Simulation summary

SiC in Pnnm; PET-OMat-S (machine-learned potential); E_f: 0.1 eV per atom [measured: SiC (phase not stated): formation enthalpy = -15 kcal/mol (298 K)]
K3La3S3SeTe2 in Cm; PBEsol+D3(BJ); E_f: -1.8 eV per atom
C2Mo3N2Ti in P-3m1; HSE06 (remark: doubtful: it includes the strain energy of another functional's geometry); E_f: -0.4 eV per atom
HfMg3Ni6Zr2 in Immm; HSE06; E_f: -0.3 eV per atom
AlAsLaP in R3m; LDA (remark: doubtful: it includes the strain energy of another functional's geometry); E_f: -0.6 eV per atom
MoNb2 in I4/mmm; PET-OMAD-S (machine-learned potential); E_f: -0.1 eV per atom
CdCsP in P-6m2; PET-OMat-S (machine-learned potential); E_f: -0.3 eV per atom
Sn2SSe in C2/m; r²SCAN; E_f: -0.4 eV per atom
Al3AsIn2P4 in Imm2; r²SCAN+D3(BJ); E_f: -0.6 eV per atom
Al9Ta2W in Fmmm; MS2 (remark: doubtful: it includes the strain energy of another functional's geometry); E_f: -0.2 eV per atom
Nb2NiSi2 in Immm; HSE06; E_f: -0.8 eV per atom
AlB2GaN4 in Cm; PET-MAD-S 1.6 (machine-learned potential); E_f: -1.0 eV per atom